reaction cyclo[CH(SiI3)CHCHCHCH]* → cyclo[CH(SiI2)CHCHCHCH]* + I* on Si-terminated hexagonal MoSi2(10-11)
functional: harmonic transition-state theory on rev-vdW-DF2
remark: this method missed its lab check on barriers; the surface itself rearranges
log10 k_b (s⁻¹ per site, unit coverages) at 300 °C: -2.0

wet-etch reaction in which liquid water breaks the Si-Si bond of silicon modeled as a SiHF2-SiH3 cluster, 3 additional explicit water molecules, pure water, associative mechanism
functional: PBE0-D3(BJ)/SMD//B3LYP-D4
remark: this method missed its lab check
Gibbs free energy barrier at 25 °C (largest rise from the reactants or any preceding minimum): 80.4 kJ/mol
log10 of the per-bond transition state theory rate in s⁻¹ at 25 °C in pure H2O: -1.3

Pbcn Hf0.5Zr0.5O2 (011) slab in vacuum (3 cation layers), 4.9 x 5.7 x 5.2 Å reference cell for hkl, interleaved Hf and Zr planes, uncovered surfaces
functional: r2SCAN+rVV10
remark: not checked against measurements; it may have no barrier to the lower form; only metastable
⟨d_bond⟩ in cation layer 1 from the higher-E_vac face: 1.999 Å
⟨d_bond⟩ in cation layer 2 from the higher-E_vac face: 2.072 Å
⟨d_bond⟩ in cation layer 3 from the higher-E_vac face: 1.997 Å

hydroxylated monoclinic HfO2(-111) surface (2.3 terminal OH/nm², 2.3 bridging OH/nm²), Ta atom (bonded to 5 Cl, and to O of the surface) of intact adsorbed TaCl5, surface coverage 0.76 nm⁻²
functional: HSE06 ΔSCF on r2SCAN+rVV10 geometries
remark: its lab check passed, but had no case like this; its calibration, in a metal, may not carry over; a bond of the surface opens; less sure, as electrons probably drifted into a level that the hole pulls down; less sure for a transition metal in a compound
BE(Ta 4f7/2) relative to E_vac of the surface prior to adsorption (single-line experimental calibration): 32.05 eV